Relaxed structures from a DFT study of these cases:
- an O vacancy with added 2 H near the interface of SiO2 on GaN(1-100)
- an O vacancy near the interface of SiO2 on GaN(1-100)

They can include metastable forms and reference structures, such as a clean host or a free molecule. Learned potentials proposed many of the starting structures, and made any amorphous part.

A periodic cell (Ga80H6N80O69Si35), relaxed in HSE06:
270
Lattice="12.7344 0 0 0 10.3688 0 -0.7418 0.9081 25.2844" pbc="T T T"
N 10.901 4.723 0.406
Ga 10.913 2.749 0.582
Ga 10.939 7.956 0.642
Ga 1.392 8.064 0.647
N 10.861 9.911 0.643
N 1.477 10.054 0.611
Ga 1.412 2.815 0.683
N 7.719 4.628 0.708
N 1.406 4.766 0.672
N 4.588 4.856 0.684
Ga 7.74 8.037 0.679
Ga 4.603 2.898 0.812
Ga 4.556 8.083 0.824
N 4.631 10.034 0.825
Ga 7.739 2.712 0.927
N 7.707 10.006 0.891
Ga 12.526 0.258 1.491
Ga 9.347 5.38 1.533
Ga 12.487 5.44 1.462
N 12.517 2.205 1.562
Ga 2.969 5.496 1.611
N 9.344 7.328 1.599
N 12.541 7.389 1.592
Ga 9.354 0.23 1.708
Ga 2.998 0.301 1.692
N 2.989 2.249 1.678
N 9.412 2.172 1.707
Ga 6.186 5.444 1.674
N 2.924 7.437 1.683
N 6.171 7.387 1.68
Ga 6.16 0.283 1.827
N 6.126 2.219 1.826
N 12.504 4.793 3.335
Ga 12.511 2.832 3.401
N 2.969 4.816 3.438
N 9.35 4.782 3.399
Ga 9.349 7.981 3.432
Ga 12.524 8.016 3.416
N 12.528 9.981 3.361
Ga 9.374 2.832 3.501
Ga 2.968 2.862 3.497
N 6.159 4.807 3.499
Ga 2.942 8.035 3.503
Ga 6.165 8.01 3.512
N 9.352 9.938 3.502
N 2.969 9.991 3.493
Ga 6.156 2.859 3.599
N 6.153 9.958 3.596
Ga 1.346 5.432 4.328
Ga 10.943 5.424 4.324
Ga 7.776 0.234 4.432
Ga 10.961 0.23 4.358
Ga 1.351 0.254 4.355
Ga 4.544 0.252 4.443
N 1.356 2.208 4.361
N 4.541 2.205 4.44
N 7.782 2.191 4.428
N 10.96 2.184 4.387
Ga 4.549 5.447 4.393
Ga 7.777 5.427 4.377
N 1.35 7.382 4.388
N 4.545 7.39 4.399
N 7.772 7.369 4.388
N 10.945 7.371 4.354
Ga 1.357 2.83 6.198
Ga 7.769 2.828 6.25
Ga 10.932 2.826 6.211
N 1.353 4.784 6.174
N 4.556 4.788 6.223
N 7.765 4.779 6.21
N 10.925 4.779 6.169
Ga 1.357 8.011 6.217
Ga 4.548 8.011 6.236
Ga 7.766 8.008 6.218
Ga 10.935 8.007 6.188
N 1.359 9.968 6.189
N 7.761 9.959 6.248
N 10.941 9.96 6.193
Ga 4.55 2.837 6.255
N 4.545 9.963 6.252
N 2.945 2.184 7.119
N 6.163 2.188 7.134
N 12.51 2.183 7.123
Ga 2.944 5.423 7.109
Ga 6.168 5.42 7.12
Ga 9.353 5.415 7.13
Ga 12.5 5.417 7.111
N 2.945 7.371 7.137
N 6.164 7.367 7.101
N 9.36 7.366 7.126
N 12.504 7.366 7.129
Ga 2.941 10.596 7.133
Ga 6.153 10.601 7.13
Ga 9.36 10.598 7.133
Ga 12.517 10.599 7.123
N 9.354 2.185 7.163
Ga -0.243 2.816 8.945
Ga 2.951 2.818 8.939
N 2.943 4.774 8.944
Ga 6.162 8.003 8.929
N -0.229 9.953 8.949
N 6.151 9.955 8.945
Ga 6.165 2.822 8.96
Ga 9.335 2.82 9
N -0.255 4.767 8.95
N 6.175 4.77 8.956
N 9.343 4.768 8.968
Ga -0.232 8.002 8.964
Ga 2.942 7.987 8.991
Ga 9.361 8.004 8.957
N 2.944 9.941 8.953
N 9.347 9.96 8.961
N 1.353 2.144 9.812
N 4.561 2.155 9.823
Ga 1.334 5.434 9.84
Ga 4.565 5.425 9.818
N 7.762 7.345 9.823
N 4.586 7.366 9.825
Ga 7.734 10.608 9.845
N 7.732 2.196 9.933
N 10.925 2.183 9.923
Ga 7.765 5.393 9.905
Ga 10.908 5.398 9.925
N 1.32 7.372 9.9
N 10.933 7.35 9.917
Ga 1.363 10.551 9.887
Ga 4.544 10.563 9.854
Ga 10.936 10.59 9.883
Ga 1.327 2.801 11.585
Ga 4.573 2.787 11.62
N 4.582 4.721 11.63
Ga 7.762 8.014 11.61
N 7.72 9.963 11.642
N 1.303 4.738 11.655
Ga 4.54 7.985 11.696
Ga 10.946 7.982 11.746
N 1.364 9.927 11.717
N 4.532 9.947 11.673
N 10.937 9.933 11.697
Ga 7.707 2.824 11.79
Ga 10.922 2.829 11.755
N 7.778 4.763 11.766
N 10.876 4.775 11.786
Ga 1.379 7.972 11.814
Ga 2.954 5.422 12.367
N 2.984 7.236 12.405
N 2.937 2.207 12.476
N 6.22 7.331 12.546
N -0.186 2.12 12.621
N 9.324 2.126 12.623
Ga 6.138 5.386 12.602
N 9.31 7.395 12.621
Ga 6.125 10.527 12.619
Ga 9.317 10.558 12.568
N 6.085 2.13 12.733
Ga -0.239 5.373 12.688
Ga -0.217 10.504 12.674
Ga 2.958 10.527 12.68
Ga 9.315 5.417 12.818
N -0.25 7.312 12.86
H 9.35 2.401 13.605
H 2.837 4.421 13.943
Si 2.878 2.872 14.052
O 6.101 9.545 14.142
Si 0.006 2.792 14.223
O -0.194 4.373 14.213
O 6.048 4.443 14.154
Si 6.351 7.972 14.189
Si 9.227 8.153 14.225
O 9.198 9.747 14.165
H 2.973 10.296 14.199
Si 5.784 2.886 14.319
O -0.23 9.589 14.256
H 2.729 8.024 14.504
Si 12.176 8.042 14.496
O 9.352 4.975 14.609
O 1.517 2.458 14.771
O 4.242 2.59 14.803
O 7.813 7.599 14.825
O 5.19 7.106 14.887
O 10.621 7.703 14.898
O 11.694 1.946 15.099
Si 3.765 7.642 15.427
O 6.582 2.166 15.489
O 0.199 7.401 15.782
Si 9.295 4.683 16.194
O 4.176 8.997 16.215
O 3.204 6.404 16.308
Si 11.374 2.311 16.638
O 10.365 3.538 16.602
O 7.857 4.085 16.639
Si 7.248 2.623 16.885
O 8.304 1.438 17.071
O 0.021 2.757 17.336
O 9.572 5.878 17.251
O 10.8 1.028 17.438
Si 0.149 7.585 17.409
O 0.536 9.135 17.667
Si 4.035 9.244 17.778
Si 2.87 6.465 17.885
O 2.881 10.362 17.982
O 1.266 6.595 18.052
O 11.484 7.3 18.148
Si 9.367 1.08 18.197
O 6.328 2.679 18.197
O 3.62 7.803 18.421
O 5.404 9.7 18.47
O 3.471 5.159 18.593
Si 10.107 6.577 18.602
Si 1.457 9.999 18.665
Si 0.409 2.51 18.884
O 8.954 10.089 18.892
O 0.704 0.954 19.138
O 8.947 7.58 19.112
O 1.683 3.388 19.2
O 9.421 2.274 19.291
O 4.19 2.753 19.536
Si 3.112 3.935 19.588
Si 5.771 2.495 19.695
O 11.938 2.996 19.821
O 10.406 5.655 19.925
Si 8.603 8.918 19.93
O 1.819 9.087 19.92
Si 5.706 9.843 20.059
O 6.032 1.032 20.316
Si 10.559 2.443 20.434
O 7.042 8.983 20.386
O 6.45 3.502 20.758
O 4.368 9.407 20.882
O 10.861 0.964 20.983
O 3.133 7.102 21.01
Si 2.906 8.69 21.03
O 3.089 4.49 21.094
O 8.129 5.46 21.167
O 9.548 9.066 21.235
Si 9.723 5.146 21.313
O 5.391 5.824 21.289
O 10 3.553 21.457
Si 6.677 4.868 21.569
Si 3.802 5.809 21.657
O -0.621 9.025 21.791
Si 10.775 9.95 21.814
O 2.092 9.068 22.351
O 10.329 5.796 22.7
Si 0.583 9.278 22.871
O 0.337 10.874 23.149
O 6.718 4.724 23.185
O 3.452 5.772 23.237
O 10.561 10.449 23.326
O 2.645 0.936 23.848
O 8.23 11.059 23.821
O 5.439 11.098 23.885
O 8.269 6.648 23.97
Si 9.875 6.493 24.101
O 5.626 6.844 24.157
O 0.474 8.419 24.222
Si 9.759 1.057 24.288
Si 1.113 1.312 24.277
Si 6.903 5.892 24.275
O 10.102 2.618 24.357
O 0.789 2.869 24.368
Si 4.045 6.642 24.438
O 10.438 7.948 24.364
H 7.023 8.768 24.446
Si 6.876 1.189 24.535
Si 4.048 1.331 24.504
O 6.972 2.76 24.647
O 4.103 2.922 24.555
O 3.477 8.115 24.558
H 0.701 6.019 24.995

A periodic cell (Ga80H6N80O69Si35, charge -1, net moment 1 μB), relaxed in HSE06:
270
Lattice="12.7344 0 0 0 10.3688 0 -0.7418 0.9081 25.2844" pbc="T T T"
N 10.9 4.725 0.393
Ga 10.912 2.751 0.58
Ga 10.937 7.957 0.642
Ga 1.39 8.067 0.648
N 10.858 9.913 0.635
N 1.479 10.057 0.601
Ga 1.411 2.818 0.68
N 7.719 4.631 0.699
N 1.406 4.768 0.663
N 4.59 4.86 0.676
Ga 7.739 8.039 0.678
Ga 4.604 2.901 0.812
Ga 4.555 8.086 0.824
N 4.632 10.038 0.816
Ga 7.739 2.714 0.927
N 7.706 10.009 0.884
Ga 12.526 0.259 1.49
Ga 9.349 5.381 1.535
Ga 12.487 5.44 1.462
N 12.516 2.206 1.553
Ga 2.967 5.497 1.609
N 9.342 7.329 1.593
N 12.54 7.391 1.585
Ga 9.353 0.231 1.709
Ga 2.997 0.303 1.692
N 9.412 2.174 1.702
N 2.988 2.251 1.671
Ga 6.186 5.446 1.676
N 2.924 7.438 1.676
N 6.17 7.389 1.674
Ga 6.159 0.285 1.827
N 6.127 2.221 1.822
N 12.504 4.79 3.329
Ga 12.511 2.83 3.4
N 2.969 4.814 3.432
N 9.349 4.78 3.393
Ga 9.348 7.979 3.433
Ga 12.523 8.014 3.416
N 12.528 9.978 3.354
Ga 9.374 2.83 3.502
Ga 2.967 2.861 3.496
N 6.159 4.806 3.495
Ga 2.942 8.033 3.502
Ga 6.164 8.008 3.512
N 9.352 9.935 3.498
N 2.969 9.989 3.487
Ga 6.155 2.858 3.6
N 6.152 9.956 3.591
Ga 1.346 5.429 4.327
Ga 10.943 5.42 4.323
Ga 4.543 0.25 4.443
Ga 7.775 0.231 4.434
Ga 10.961 0.226 4.358
Ga 1.351 0.251 4.354
N 1.356 2.205 4.356
N 4.54 2.203 4.436
N 7.782 2.187 4.425
N 10.961 2.181 4.383
Ga 4.548 5.444 4.393
Ga 7.777 5.424 4.378
N 1.349 7.379 4.383
N 4.545 7.388 4.395
N 7.771 7.367 4.385
N 10.944 7.368 4.351
Ga 1.356 2.826 6.196
Ga 7.768 2.824 6.25
Ga 10.932 2.822 6.21
N 1.354 4.779 6.173
N 4.556 4.785 6.222
N 7.764 4.774 6.21
N 10.925 4.774 6.168
Ga 1.357 8.007 6.217
Ga 4.547 8.007 6.236
Ga 7.765 8.004 6.218
Ga 10.935 8.002 6.188
N 1.36 9.964 6.187
N 7.761 9.954 6.248
N 10.94 9.955 6.191
Ga 4.55 2.833 6.254
N 4.545 9.958 6.251
N 2.945 2.179 7.119
N 6.162 2.183 7.136
N 12.51 2.178 7.123
Ga 2.943 5.418 7.109
Ga 6.167 5.415 7.12
Ga 9.353 5.409 7.13
Ga 12.5 5.412 7.111
N 2.946 7.367 7.138
N 6.163 7.363 7.103
N 9.36 7.361 7.127
N 12.505 7.362 7.13
Ga 2.941 10.592 7.132
Ga 6.152 10.597 7.13
Ga 9.36 10.594 7.133
Ga 12.516 10.594 7.123
N 9.354 2.18 7.164
Ga -0.244 2.811 8.944
Ga 2.951 2.815 8.937
N 2.943 4.771 8.948
Ga 6.162 7.999 8.93
N 6.15 9.95 8.949
Ga 6.164 2.818 8.961
Ga 9.334 2.816 9
N -0.256 4.762 8.954
N 6.175 4.766 8.959
N 9.342 4.763 8.973
Ga -0.233 7.998 8.964
Ga 2.942 7.983 8.99
Ga 9.36 7.999 8.956
N -0.229 9.949 8.951
N 2.944 9.937 8.956
N 9.346 9.955 8.965
N 1.353 2.14 9.815
N 4.56 2.151 9.828
Ga 1.332 5.43 9.839
Ga 4.566 5.422 9.816
N 7.761 7.34 9.829
N 4.586 7.363 9.832
Ga 7.734 10.604 9.846
N 7.731 2.192 9.939
N 10.924 2.179 9.928
Ga 7.764 5.389 9.906
Ga 10.908 5.394 9.926
N 10.933 7.346 9.922
N 1.32 7.369 9.906
Ga 1.363 10.548 9.886
Ga 4.543 10.56 9.853
Ga 10.935 10.586 9.883
Ga 1.327 2.8 11.584
Ga 4.572 2.786 11.619
N 4.581 4.721 11.637
Ga 7.762 8.012 11.611
N 7.718 9.961 11.648
N 1.303 4.737 11.661
Ga 4.539 7.984 11.696
Ga 10.946 7.98 11.745
N 1.364 9.926 11.721
N 4.532 9.946 11.678
N 10.937 9.931 11.702
Ga 7.706 2.822 11.791
Ga 10.92 2.826 11.755
N 7.777 4.762 11.776
N 10.876 4.773 11.795
Ga 1.38 7.971 11.813
Ga 2.954 5.426 12.363
N 2.985 7.24 12.419
N 2.936 2.205 12.483
N -0.186 2.118 12.627
N 9.322 2.124 12.63
Ga 6.136 5.384 12.605
N 6.22 7.33 12.556
N 9.311 7.394 12.629
Ga 6.124 10.526 12.62
Ga 9.316 10.557 12.568
N 6.082 2.13 12.742
Ga -0.238 5.371 12.691
Ga -0.217 10.502 12.673
Ga 2.958 10.527 12.68
Ga 9.316 5.416 12.818
N -0.25 7.31 12.87
H 9.349 2.399 13.611
H 2.832 4.413 13.955
Si 2.876 2.87 14.058
Si 0.008 2.791 14.224
O -0.188 4.372 14.222
O 6.037 4.445 14.165
Si 6.355 7.974 14.192
Si 9.228 8.155 14.228
O 6.101 9.547 14.15
O 9.201 9.749 14.172
H 2.972 10.294 14.2
Si 5.777 2.886 14.32
O -0.231 9.591 14.264
H 2.73 8.035 14.505
Si 12.174 8.043 14.495
O 9.355 4.976 14.618
O 1.516 2.448 14.78
O 4.239 2.584 14.815
O 7.815 7.604 14.836
O 5.197 7.112 14.904
O 10.621 7.707 14.911
O 11.692 1.951 15.106
Si 3.767 7.649 15.424
O 6.58 2.171 15.494
O 0.198 7.402 15.786
Si 9.299 4.686 16.198
O 4.171 9.005 16.219
O 3.202 6.412 16.308
Si 11.378 2.317 16.642
O 10.369 3.545 16.621
O 7.862 4.088 16.651
Si 7.25 2.627 16.884
O 8.31 1.443 17.068
O 0.027 2.756 17.34
O 9.574 5.883 17.255
O 10.805 1.034 17.448
Si 0.15 7.59 17.408
O 0.538 9.141 17.668
Si 4.037 9.247 17.78
Si 2.871 6.47 17.884
O 2.885 10.366 17.993
O 1.268 6.603 18.057
Si 9.368 1.086 18.198
O 6.331 2.674 18.198
O 11.487 7.306 18.154
O 3.626 7.804 18.423
O 5.408 9.701 18.471
O 3.468 5.16 18.589
Si 10.109 6.582 18.603
Si 1.458 10 18.669
Si 0.41 2.51 18.888
O 8.948 10.097 18.892
O 0.708 0.955 19.146
O 8.95 7.587 19.112
O 1.684 3.388 19.207
O 9.417 2.28 19.292
O 4.192 2.756 19.533
Si 3.114 3.938 19.587
Si 5.773 2.496 19.695
O 11.938 3 19.821
O 10.408 5.66 19.924
Si 8.604 8.924 19.93
O 1.818 9.081 19.918
Si 5.706 9.844 20.06
O 6.03 1.033 20.317
Si 10.558 2.446 20.434
O 7.042 8.984 20.386
O 6.452 3.503 20.755
O 4.367 9.407 20.879
O 10.861 0.965 20.973
O 3.135 7.101 21.005
Si 2.905 8.689 21.031
O 3.092 4.493 21.093
O 8.13 5.461 21.157
O 9.55 9.071 21.233
Si 9.724 5.152 21.313
O 5.392 5.824 21.279
O 10.001 3.558 21.455
Si 6.679 4.869 21.567
Si 3.806 5.811 21.658
O -0.62 9.031 21.785
Si 10.777 9.956 21.814
O 2.091 9.068 22.348
O 10.333 5.805 22.693
Si 0.582 9.284 22.871
O 0.342 10.881 23.138
O 6.718 4.723 23.178
O 3.451 5.777 23.233
O 10.562 10.46 23.319
O 2.647 0.944 23.836
O 8.228 11.064 23.81
O 8.268 6.645 23.948
O 5.44 11.107 23.874
Si 9.873 6.497 24.099
O 5.626 6.842 24.138
O 0.471 8.424 24.217
Si 9.755 1.061 24.287
Si 1.116 1.317 24.273
O 10.097 2.623 24.348
Si 6.904 5.892 24.271
O 0.79 2.874 24.358
Si 4.047 6.646 24.438
O 10.428 7.957 24.353
H 7.019 8.769 24.444
Si 6.875 1.193 24.532
Si 4.048 1.336 24.501
O 4.102 2.928 24.548
O 3.485 8.121 24.549
O 6.973 2.764 24.643
H 0.7 6.023 24.987
